First-principles data

r²SCAN+rVV10 with HSE06 band edges predicts that HfO2(11-1) (P2_1/c)/AgInTe2(001) (I-42d) has a valence band discontinuity ΔE_v (positive if higher in the film) of -3.39 eV and a conduction band discontinuity ΔE_c (positive if higher in the film) of 1.48 eV.
r²SCAN+rVV10 with HSE06 band edges predicts that SrWO4(001) (I4_1/a)/Cu3TaS4(100) (P-43m) has a valence band discontinuity ΔE_v (positive if higher in the film) of -2.91 eV and a conduction band discontinuity ΔE_c (positive if higher in the film) of 0.194 eV.
r²SCAN+rVV10 with HSE06 band edges gives P213 OsSi(110) on Pm-3m PbTiO3(110) a valence band discontinuity ΔE_v (positive if higher in the film) of 2.49 eV and a conduction band discontinuity ΔE_c (positive if higher in the film) of 0.582 eV.
r²SCAN+rVV10 with HSE06 band edges gives Pb2ZrTiO6(110) (I4mm) [perovskite (100)]/BaZrO3(100) (Pm-3m) a valence band discontinuity ΔE_v (positive if higher in the film) of 0.704 eV.
r²SCAN+rVV10 with HSE06 band edges predicts that BaMg2As2(0001) (P-3m1)/CaZn2P2(0001) (P-3m1) has a valence band discontinuity ΔE_v (positive if higher in the film) of -0.406 eV and a conduction band discontinuity ΔE_c (positive if higher in the film) of -0.329 eV.
r²SCAN+rVV10 with HSE06 band edges gives Ca2Ge(100) (Pnma)/SrCaSn(001) (Pnma) a valence band discontinuity ΔE_v (positive if higher in the film) of 0.0821 eV and a conduction band discontinuity ΔE_c (positive if higher in the film) of 0.158 eV.
r²SCAN+rVV10 with HSE06 band edges gives InP(110) (F-43m)/HfSe2(0001) (P-3m1) a valence band discontinuity ΔE_v (positive if higher in the film) of 0.213 eV and a conduction band discontinuity ΔE_c (positive if higher in the film) of 0.596 eV.
r²SCAN+rVV10 with HSE06 band edges predicts that PbTe(100) (Fm-3m)/MgF2(100) (P4_2/mnm) has a valence band discontinuity ΔE_v (positive if higher in the film) of 6.43 eV and a conduction band discontinuity ΔE_c (positive if higher in the film) of -2.81 eV.
r²SCAN+rVV10 with HSE06 band edges predicts that 6H SiC(0001)B/ZrO2(101) (P4_2/nmc) has a valence band discontinuity ΔE_v (positive if higher in the film) of 2.55 eV and a conduction band discontinuity ΔE_c (positive if higher in the film) of -0.233 eV.
r²SCAN+rVV10 with HSE06 band edges predicts that CaSb2O6(10-12) (P-31m)/Ta3N5(110) (Cmcm) has a valence band discontinuity ΔE_v (positive if higher in the film) of -2.30 eV and a conduction band discontinuity ΔE_c (positive if higher in the film) of 0.267 eV.
r²SCAN+rVV10 with HSE06 band edges predicts that PbTiO3(210) (P4mm)/Ba2ZnN2(001) (I4/mmm) has a valence band discontinuity ΔE_v (positive if higher in the film) of -2.07 eV and a conduction band discontinuity ΔE_c (positive if higher in the film) of -0.398 eV.
r²SCAN+rVV10 with HSE06 band edges gives P-3m1 AgScSe2(0001) on P3121 BaZnO2(10-10) a valence band discontinuity ΔE_v (positive if higher in the film) of 1.76 eV and a conduction band discontinuity ΔE_c (positive if higher in the film) of -0.874 eV.